First-principles data

DFT (r2SCAN) run on Ba5Eu in Cmmm finished: mean Bader basin volume (Ba) = 59.8 Å³, mean Bader basin volume (Eu) = 79.0 Å³
r2SCAN+rVV10 run on K2TlSeS in P21/m finished: mean Bader basin volume (K) = 22.6 Å³, mean Bader basin volume (Tl) = 28.2 Å³, mean Bader basin volume (Se) = 41.6 Å³, mean Bader basin volume (S) = 41.0 Å³
DFT (r2SCAN) run on UB4 in P4/mbm finished: mean Bader basin volume (U) = 18.3 Å³, mean Bader basin volume (B) = 8.1 Å³
DFT (r2SCAN) run on Sc2InAl2 in Cmmm finished: mean Bader basin volume (Sc) = 12.9 Å³, mean Bader basin volume (In) = 30.7 Å³, mean Bader basin volume (Al) = 21.4 Å³
DFT (r2SCAN) run on Y2Ti4In3C3 in C2/c finished: mean Bader basin volume (Y) = 15.5 Å³, mean Bader basin volume (Ti) = 10.6 Å³, mean Bader basin volume (In) = 27.5 Å³, mean Bader basin volume (C) = 15.6 Å³
r2SCAN+rVV10 run on OsSe2Br12 in C2/m finished: mean Bader basin volume (Os) = 15.1 Å³, mean Bader basin volume (Se) = 16.9 Å³, mean Bader basin volume (Br) = 34.0 Å³
r2SCAN+U run on Mg30MnNbO32 in P4/mmm finished: mean Bader basin volume (Mg) = 4.5 Å³, mean Bader basin volume (Mn) = 9.0 Å³, mean Bader basin volume (Nb) = 13.7 Å³, mean Bader basin volume (O) = 14.0 Å³
r2SCAN+rVV10 run on Ba2Sb2O2Se3 in C2/m finished: mean Bader basin volume (Ba) = 25.5 Å³, mean Bader basin volume (Sb) = 23.5 Å³, mean Bader basin volume (O) = 15.1 Å³, mean Bader basin volume (Se) = 34.3 Å³
r2SCAN+rVV10 run on YCl in R-3m finished: mean Bader basin volume (Y) = 23.3 Å³, mean Bader basin volume (Cl) = 29.9 Å³
DFT (r2SCAN) run on Nb3Ni4As4 in Pm finished: mean Bader basin volume (Nb) = 14.0 Å³, mean Bader basin volume (Ni) = 12.0 Å³, mean Bader basin volume (As) = 18.5 Å³
r2SCAN+rVV10 run on CsLi2AcSb2 in P-3m1 finished: mean Bader basin volume (Cs) = 44.0 Å³, mean Bader basin volume (Li) = 4.4 Å³, mean Bader basin volume (Ac) = 28.6 Å³, mean Bader basin volume (Sb) = 59.3 Å³
DFT (r2SCAN) run on Zr2Cr4Ni3C3 in C2/c finished: mean Bader basin volume (Zr) = 12.7 Å³, mean Bader basin volume (Cr) = 9.6 Å³, mean Bader basin volume (Ni) = 15.2 Å³, mean Bader basin volume (C) = 10.4 Å³
DFT (r2SCAN) run on NiAgZn2 in P4/mmm finished: mean Bader basin volume (Ni) = 12.6 Å³, mean Bader basin volume (Ag) = 17.1 Å³, mean Bader basin volume (Zn) = 12.3 Å³
DFT (r2SCAN) run on Sc6MnSb2 in P-62m finished: mean Bader basin volume (Sc) = 14.4 Å³, mean Bader basin volume (Mn) = 38.5 Å³, mean Bader basin volume (Sb) = 40.4 Å³
r2SCAN+rVV10 run on tetragonal NH4Br finished: mean Bader basin volume (N) = 15.2 Å³, mean Bader basin volume (H) = 2.9 Å³, mean Bader basin volume (Br) = 37.4 Å³
DFT (r2SCAN) run on La2CoGe in P21/m finished: mean Bader basin volume (La) = 26.4 Å³, mean Bader basin volume (Co) = 22.4 Å³, mean Bader basin volume (Ge) = 28.5 Å³
r2SCAN+rVV10 run on K3Ag3HgBr8 in R-3m finished: mean Bader basin volume (K) = 21.3 Å³, mean Bader basin volume (Ag) = 20.6 Å³, mean Bader basin volume (Hg) = 21.6 Å³, mean Bader basin volume (Br) = 36.3 Å³
DFT (r2SCAN) run on Li5NIBr in Imm2 finished: mean Bader basin volume (Li) = 3.9 Å³, mean Bader basin volume (N) = 35.1 Å³, mean Bader basin volume (I) = 51.6 Å³, mean Bader basin volume (Br) = 44.0 Å³
DFT (r2SCAN) run on AgCd2GaS4 in I-42m finished: mean Bader basin volume (Ag) = 22.9 Å³, mean Bader basin volume (Cd) = 20.2 Å³, mean Bader basin volume (Ga) = 12.6 Å³, mean Bader basin volume (S) = 27.9 Å³
DFT (r2SCAN) run on Ce2CoRu3 in R-3m finished: mean Bader basin volume (Ce) = 18.1 Å³, mean Bader basin volume (Co) = 12.8 Å³, mean Bader basin volume (Ru) = 18.0 Å³
DFT (r2SCAN) run on LiThNS in P4/nmm finished: mean Bader basin volume (Li) = 3.4 Å³, mean Bader basin volume (Th) = 20.5 Å³, mean Bader basin volume (N) = 13.3 Å³, mean Bader basin volume (S) = 33.3 Å³
DFT (r2SCAN) run on Tl2O3 in R-3c finished: mean Bader basin volume (Tl) = 16.3 Å³, mean Bader basin volume (O) = 13.1 Å³
r2SCAN+rVV10 run on C8H14N2O2 in P-1 finished: mean Bader basin volume (C) = 8.3 Å³, mean Bader basin volume (H) = 6.1 Å³, mean Bader basin volume (O) = 17.1 Å³, mean Bader basin volume (N) = 9.4 Å³
DFT (r2SCAN) run on scheelite-type BaWO4 in I41/a finished: mean Bader basin volume (Ba) = 23.9 Å³, mean Bader basin volume (W) = 10.9 Å³, mean Bader basin volume (O) = 16.6 Å³
DFT (r2SCAN) run on Mg4In5Sn in P4/mmm finished: mean Bader basin volume (Mg) = 8.4 Å³, mean Bader basin volume (In) = 34.9 Å³, mean Bader basin volume (Sn) = 27.5 Å³
r2SCAN+rVV10 run on C10H12ClF6N4OPPtS in P-1 finished: mean Bader basin volume (S) = 10.2 Å³, mean Bader basin volume (Cl) = 30.7 Å³, mean Bader basin volume (F) = 14.7 Å³
DFT (r2SCAN) run on HfSn2 in Cmcm finished: mean Bader basin volume (Hf) = 17.0 Å³, mean Bader basin volume (Sn) = 25.6 Å³
DFT (r2SCAN) run on SrLa4Al4TiO15 in Cmmm finished: mean Bader basin volume (Sr) = 15.0 Å³, mean Bader basin volume (La) = 16.7 Å³, mean Bader basin volume (Al) = 3.1 Å³, mean Bader basin volume (Ti) = 6.4 Å³, mean Bader basin volume (O) = 11.8 Å³
DFT (r2SCAN) run on Y3Al4Si2 in P-62m finished: mean Bader basin volume (Y) = 16.1 Å³, mean Bader basin volume (Al) = 17.5 Å³, mean Bader basin volume (Si) = 30.1 Å³
DFT (r2SCAN) run on V4ZnC2As in P-6m2 finished: mean Bader basin volume (V) = 9.2 Å³, mean Bader basin volume (Zn) = 18.1 Å³, mean Bader basin volume (C) = 11.0 Å³, mean Bader basin volume (As) = 17.6 Å³
DFT (r2SCAN) run on Sc2Mn3Ni in P6_3/mmc finished: mean Bader basin volume (Sc) = 11.8 Å³, mean Bader basin volume (Mn) = 17.5 Å³, mean Bader basin volume (Ni) = 18.9 Å³
DFT (r2SCAN) run on Y2ZnIn2 in Amm2 finished: mean Bader basin volume (Y) = 18.1 Å³, mean Bader basin volume (Zn) = 22.4 Å³, mean Bader basin volume (In) = 30.9 Å³